Calculated properties

- CuZr₂As₄ (#115), biaxially strained by +0.75% in the (001) plane: r2SCAN+SOC average volume per atom 18.6 A^3/atom
- WTaSe₂Te₂ (#156), biaxially strained by -1% in the (0001) plane: r2SCAN+rVV10 average volume per atom 23.6 A^3/atom
- Sn₂Al₂Si₂O₁₁ (#2): HSE06+D3(BJ) average volume per atom 14.0 A^3/atom
- ordered HgS₀.₈Te₀.₂ (#156): MACE-MPA-0 (machine-learned potential) average volume per atom 29.1 A^3/atom
- SnZnInLa (#47): GGA-PBEsol average volume per atom 24.4 A^3/atom
- LaPtNiSn (R3m): SCAN+rVV10 average volume per atom 21.1 A^3/atom
- Ga₄GeAs₂Se (#121): r²SCAN average volume per atom 23.2 A^3/atom
- ZnMo₆Si (#200): HSE average volume per atom 14.5 A^3/atom